Calculated properties

Y6Al2N (space group Fm-3m), (111) surface, 16.4 Å film
functional: r2SCAN meta-GGA
mean distance to the nearest neighbour: 2.575 Å
distance between the film's outermost nuclei: 14.00 Å
shortest distance between two atoms: 2.336 Å

TaNiGe (space group Pnma), (100) surface, 12.4 Å film
functional: r2SCAN meta-GGA
mean distance to the nearest neighbour: 2.433 Å
distance between the film's outermost nuclei: 12.16 Å
shortest distance between two atoms: 2.275 Å